First-principles data

LDA run on B1 indium(III) arsenide, at 1 GPa finished: elastic constant C44 = 19.93 GPa, polycrystalline Poisson's ratio ν (Hill average) = 0.323, polycrystalline longitudinal elastic wave velocity v_l = 4.186 km s⁻¹, aggregate shear-wave velocity V_S = 2.141 km s⁻¹, Debye temperature Θ_D from the average sound velocity = 256.5 K [observed: InAs (F-43m) at ambient pressure: Poisson's ratio 0.3, longitudinal speed of sound 4.35 km/s, transverse speed of sound 2.35 km/s, Debye temperature 249 K (bulk value)]
PET-OMat-S (machine-learned potential) run on tetragonal Ni3Pd [I4/mmm] finished: elastic constant C44 = 104.2 GPa, polycrystalline Poisson's ratio ν (Hill average) = 0.319, polycrystalline longitudinal elastic wave velocity v_l = 5.452 km s⁻¹, aggregate shear-wave velocity V_S = 2.810 km s⁻¹, Debye temperature Θ_D from the average sound velocity = 409.2 K
MACE-MPA-0 (machine-learned potential) run on trigonal Ni4Co3Mn3 [P3m1] finished: elastic constant C44 = 66.76 GPa, polycrystalline Poisson's ratio ν (Hill average) = 0.306, polycrystalline longitudinal elastic wave velocity v_l = 5.665 km s⁻¹, aggregate shear-wave velocity V_S = 2.998 km s⁻¹, Debye temperature Θ_D from the average sound velocity = 449.9 K
PET-OMat-S (machine-learned potential) run on BeHg3S4 [I-42m] finished: elastic constant C44 = 33.19 GPa, polycrystalline Poisson's ratio ν (Hill average) = 0.318, polycrystalline longitudinal elastic wave velocity v_l = 3.683 km s⁻¹, aggregate shear-wave velocity V_S = 1.902 km s⁻¹, Debye temperature Θ_D from the average sound velocity = 222.8 K
PET-OMat-S (machine-learned potential) run on tetragonal SnCu5Si [P4/mmm] finished: elastic constant C44 = 39.99 GPa, polycrystalline Poisson's ratio ν (Hill average) = 0.359, polycrystalline longitudinal elastic wave velocity v_l = 4.541 km s⁻¹, aggregate shear-wave velocity V_S = 2.128 km s⁻¹, Debye temperature Θ_D from the average sound velocity = 293.9 K
LDA run on MnSiAl2 [I4/mmm] (remark: doubtful) finished: elastic constant C44 = 54.87 GPa, magnetocrystalline anisotropy energy E_MCA (positive favors an easy axis) = -0.069 meV per atom, MCA energy density (+ easy axis, − easy plane) = -0.873 MJ/m³, orbital moment m_orb of the most strongly magnetic element = -0.001 μ_B, polycrystalline Poisson's ratio ν (Hill average) = 0.281, polycrystalline longitudinal elastic wave velocity v_l = 6.563 km s⁻¹
PET-OMat-S (machine-learned potential) run on hexagonal Pt5Eu [P6/mmm] finished: elastic constant C44 = 71.68 GPa, polycrystalline Poisson's ratio ν (Hill average) = 0.312, polycrystalline longitudinal elastic wave velocity v_l = 3.936 km s⁻¹, aggregate shear-wave velocity V_S = 2.059 km s⁻¹, Debye temperature Θ_D from the average sound velocity = 257.8 K
PET-OMat-S (machine-learned potential) run on tetragonal Al5Co4Mn [P4/mmm] finished: elastic constant C44 = 138.3 GPa, polycrystalline Poisson's ratio ν (Hill average) = 0.258, polycrystalline longitudinal elastic wave velocity v_l = 6.990 km s⁻¹, aggregate shear-wave velocity V_S = 3.993 km s⁻¹, Debye temperature Θ_D from the average sound velocity = 579.1 K
PET-OMAD-S (machine-learned potential) run on tetragonal PtRh2Y3 [P4/mmm], on the lattice of Sc3Rh2Pt finished: elastic constant C44 = 77.21 GPa, polycrystalline Poisson's ratio ν (Hill average) = 0.409, polycrystalline longitudinal elastic wave velocity v_l = 5.116 km s⁻¹, aggregate shear-wave velocity V_S = 2.011 km s⁻¹, Debye temperature Θ_D from the average sound velocity = 266.4 K
PET-OMat-S (machine-learned potential) run on tetragonal FeVMn4Si2N2 [I422] finished: elastic constant C44 = 76.83 GPa, polycrystalline Poisson's ratio ν (Hill average) = 0.280, polycrystalline longitudinal elastic wave velocity v_l = 6.849 km s⁻¹, aggregate shear-wave velocity V_S = 3.788 km s⁻¹, Debye temperature Θ_D from the average sound velocity = 574.1 K
LDA run on Cu3Au-type Ni3Sn finished: elastic constant C44 = 116.2 GPa, polycrystalline Poisson's ratio ν (Hill average) = 0.302, polycrystalline longitudinal elastic wave velocity v_l = 5.754 km s⁻¹, aggregate shear-wave velocity V_S = 3.063 km s⁻¹, Debye temperature Θ_D from the average sound velocity = 445.1 K
r2SCAN run on AmAs [R-3m] (remark: not the ground state; doubtful) finished: elastic constant C44 = 52.28 GPa, maximum zone-centre vibrational frequency of the computational cell = 150.8 1/cm, polycrystalline Poisson's ratio ν (Hill average) = 0.254, polycrystalline longitudinal elastic wave velocity v_l = 3.314 km s⁻¹, aggregate shear-wave velocity V_S = 1.902 km s⁻¹, Debye temperature Θ_D from the average sound velocity = 210.7 K
PET-OMAD-S (machine-learned potential) run on tetragonal Pt2NbIn [P4/mmm] finished: elastic constant C44 = 57.86 GPa, polycrystalline Poisson's ratio ν (Hill average) = 0.367, polycrystalline longitudinal elastic wave velocity v_l = 4.003 km s⁻¹, aggregate shear-wave velocity V_S = 1.837 km s⁻¹, Debye temperature Θ_D from the average sound velocity = 241.2 K
SevenNet-0 (machine-learned potential) run on trigonal BiCaAsO6 [P312] finished: elastic constant C44 = 35.24 GPa, polycrystalline Poisson's ratio ν (Hill average) = 0.305, polycrystalline longitudinal elastic wave velocity v_l = 5.143 km s⁻¹, aggregate shear-wave velocity V_S = 2.726 km s⁻¹, Debye temperature Θ_D from the average sound velocity = 379.1 K
PET-OMat-S (machine-learned potential) run on tetragonal Ag3Hf5 [P4/mmm] finished: elastic constant C44 = 60.40 GPa, polycrystalline Poisson's ratio ν (Hill average) = 0.315, polycrystalline longitudinal elastic wave velocity v_l = 3.706 km s⁻¹, aggregate shear-wave velocity V_S = 1.925 km s⁻¹, Debye temperature Θ_D from the average sound velocity = 234.5 K
PET-OMat-S (machine-learned potential) run on rhombohedral ZnCo2RhSc4 [R-3m] finished: elastic constant C44 = 48.22 GPa, polycrystalline Poisson's ratio ν (Hill average) = 0.307, polycrystalline longitudinal elastic wave velocity v_l = 5.327 km s⁻¹, aggregate shear-wave velocity V_S = 2.813 km s⁻¹, Debye temperature Θ_D from the average sound velocity = 367.7 K
MACE-MPA-0 (machine-learned potential) run on rhombohedral AlRuSc2O6 [R-3] finished: elastic constant C44 = 68.32 GPa, polycrystalline Poisson's ratio ν (Hill average) = 0.320, polycrystalline longitudinal elastic wave velocity v_l = 7.142 km s⁻¹, aggregate shear-wave velocity V_S = 3.677 km s⁻¹, Debye temperature Θ_D from the average sound velocity = 555.7 K
MACE-MPA-0 (machine-learned potential) run on rhombohedral potassium niobium oxide finished: elastic constant C44 = 25.81 GPa, polycrystalline Poisson's ratio ν (Hill average) = 0.361, polycrystalline longitudinal elastic wave velocity v_l = 5.545 km s⁻¹, aggregate shear-wave velocity V_S = 2.583 km s⁻¹, Debye temperature Θ_D from the average sound velocity = 361.7 K
r2SCAN run on tetragonal Ga2AgMnTe4 [I-42m] finished: elastic constant C44 = 19.31 GPa, maximum local spin moment = 4.396 μ_B
PET-OMat-S (machine-learned potential) run on PdAu2Zn2 [R-3m] finished: elastic constant C44 = 36.60 GPa, polycrystalline Poisson's ratio ν (Hill average) = 0.393, polycrystalline longitudinal elastic wave velocity v_l = 3.492 km s⁻¹, aggregate shear-wave velocity V_S = 1.466 km s⁻¹, Debye temperature Θ_D from the average sound velocity = 196.0 K
SevenNet-0 (machine-learned potential) run on tetragonal PtCePO [P4/nmm] finished: elastic constant C44 = 41.70 GPa, polycrystalline Poisson's ratio ν (Hill average) = 0.358, polycrystalline longitudinal elastic wave velocity v_l = 4.122 km s⁻¹, aggregate shear-wave velocity V_S = 1.939 km s⁻¹, Debye temperature Θ_D from the average sound velocity = 253.9 K
HISS run on trigonal NiLaO6I [P312] finished: elastic constant C44 = 66.84 GPa, maximum local spin moment = 1.766 μ_B, polycrystalline Poisson's ratio ν (Hill average) = 0.317, polycrystalline longitudinal elastic wave velocity v_l = 6.153 km s⁻¹, aggregate shear-wave velocity V_S = 3.183 km s⁻¹, Debye temperature Θ_D from the average sound velocity = 448.1 K
PET-OMat-S (machine-learned potential) run on tetragonal PbTa2 [I4/mmm] finished: elastic constant C44 = 72.39 GPa, polycrystalline Poisson's ratio ν (Hill average) = 0.294, polycrystalline longitudinal elastic wave velocity v_l = 3.800 km s⁻¹, aggregate shear-wave velocity V_S = 2.052 km s⁻¹, Debye temperature Θ_D from the average sound velocity = 250.4 K
MACE-MPA-0 (machine-learned potential) run on La2Ni4P3 [I-4m2] finished: elastic constant C44 = 47.03 GPa, polycrystalline Poisson's ratio ν (Hill average) = 0.316, polycrystalline longitudinal elastic wave velocity v_l = 5.293 km s⁻¹, aggregate shear-wave velocity V_S = 2.743 km s⁻¹, Debye temperature Θ_D from the average sound velocity = 358.8 K
MACE-MPA-0 (machine-learned potential) run on rhombohedral Ga7Sb3As4 [R3m] finished: elastic constant C44 = 23.25 GPa, polycrystalline Poisson's ratio ν (Hill average) = 0.285, empirically predicted hardness H_V = 3.900 GPa, polycrystalline longitudinal elastic wave velocity v_l = 4.065 km s⁻¹, aggregate shear-wave velocity V_S = 2.228 km s⁻¹, Debye temperature Θ_D from the average sound velocity = 248.7 K
PET-OMat-S (machine-learned potential) run on tetragonal CuNi4Pt3 [I4/mmm] finished: elastic constant C44 = 109.7 GPa, polycrystalline Poisson's ratio ν (Hill average) = 0.325, polycrystalline longitudinal elastic wave velocity v_l = 4.641 km s⁻¹, aggregate shear-wave velocity V_S = 2.362 km s⁻¹, Debye temperature Θ_D from the average sound velocity = 336.4 K
PET-OMat-S (machine-learned potential) run on tetragonal AlAg4Sc5 [P4/mmm] finished: elastic constant C44 = 47.97 GPa, polycrystalline Poisson's ratio ν (Hill average) = 0.347, polycrystalline longitudinal elastic wave velocity v_l = 4.475 km s⁻¹, aggregate shear-wave velocity V_S = 2.166 km s⁻¹, Debye temperature Θ_D from the average sound velocity = 266.3 K
SevenNet-0 (machine-learned potential) run on MgHfF6 [P-31c] finished: elastic constant C44 = 44.81 GPa, polycrystalline Poisson's ratio ν (Hill average) = 0.112, polycrystalline longitudinal elastic wave velocity v_l = 4.097 km s⁻¹, aggregate shear-wave velocity V_S = 2.708 km s⁻¹, Debye temperature Θ_D from the average sound velocity = 362.4 K
MACE-MPA-0 (machine-learned potential) run on rhombohedral Zn2Cd5Se3Te4 [R3m] finished: elastic constant C44 = 12.30 GPa, polycrystalline Poisson's ratio ν (Hill average) = 0.336, polycrystalline longitudinal elastic wave velocity v_l = 3.314 km s⁻¹, aggregate shear-wave velocity V_S = 1.647 km s⁻¹, Debye temperature Θ_D from the average sound velocity = 173.5 K
r2SCAN run on cubic In4V [Im-3m] finished: elastic constant C44 = 40.62 GPa, maximum local spin moment = 1.033 μ_B, polycrystalline Poisson's ratio ν (Hill average) = 0.247, polycrystalline longitudinal elastic wave velocity v_l = 4.094 km s⁻¹, aggregate shear-wave velocity V_S = 2.373 km s⁻¹, Debye temperature Θ_D from the average sound velocity = 267.2 K
PET-MAD-S 1.6+D3(BJ) (machine-learned potential) run on rhombohedral ZnNa4As2 [R-3m] finished: elastic constant C44 = 2.33 GPa, polycrystalline Poisson's ratio ν (Hill average) = 0.341
GFN1-xTB (tight binding) run on tetragonal AuGa2InP4 [P-42m] finished: elastic constant C44 = 29.11 GPa, polycrystalline Poisson's ratio ν (Hill average) = 0.378, polycrystalline longitudinal elastic wave velocity v_l = 4.367 km s⁻¹, aggregate shear-wave velocity V_S = 1.934 km s⁻¹, Debye temperature Θ_D from the average sound velocity = 228.2 K